DFT results

SbTe2 [P-3m1], (01-11) surface by r2SCAN+D4 => specific surface energy 0.25 J/m2
BiGaHfSnO8 [Imm2] by r2SCAN meta-GGA => computed band-gap energy 1.05 eV
CoAl2O4 [Fd-3m], element: Co by PBEsol+U+V => average Hubbard interaction ⟨U⟩ by the linear-response (LR) method 7.59 eV, mean linear-response V (metal–ligand) 1.22 eV, d character of the VBM (PBEsol+U+V) 15 %
tetragonal Ni9Pt [P4/m] by r2SCAN meta-GGA => elastic shear modulus 101 GPa, modulus of elasticity 264 GPa
cubic AlP, neutral Al vacancy by r2SCAN meta-GGA => vacancy-induced change in total magnetic moment 3 μ_B
famatinite-type In0.25Ga0.75N by r2SCAN meta-GGA => formation enthalpy -0.46 eV atom⁻¹
hexagonal KReN2 [P63/mmc] by r2SCAN meta-GGA => magnetic moment per atom 0.00 Bohr magnetons per atom
rhombohedral Sr3MgZnAs2Se2 [R3m], Se vacancy by the study of a defect (r2SCAN+rVV10, against HSE06's band edges) => E_f(defect) at EF = (EV + EC)/2 for the most favorable chemical potentials 1.65 eV